Simulation summary

crystal	system	method	remark	result
single oxygen vacancy co-decorated with H and F near the amorphous Al₂O₃/amorphous InGaZnO₄ heterointerface	in the amorphous InGaZnO₄, 0.7 Å away from interface 2	HISS	one site in one model; one charge is only metastable; an unsure charge correction; the same calculation in HSE06 missed its lab check	ε(+2/+1) − E_VBM, a-InGaZnO₄ 6.56 eV
vacant O site with 2 additional H near the a-SiO₂/a-InGaZnO₄ interface (model #2)	in the amorphous SiO₂, 5.7 Å away from interface 2	r²SCAN	one site in one model; one charge is only metastable; the passivant doesn't stay bonded at the defect; includes a wider rearrangement of the stack; an unsure charge correction; the same calculation in HSE06 missed its lab check	ε(+4/+2) − E_VBM, a-InGaZnO₄ 1.99 eV
Ga-site W near the a-HfO₂/a-InGaZnO₄ interface	in the amorphous InGaZnO₄, 2.8 Å away from interface 1	HISS	one site in one model; the glass itself may hold the carrier; the same calculation in HSE06 missed its lab check	ε(+3/+1) − E_VBM, a-InGaZnO₄ 3.25 eV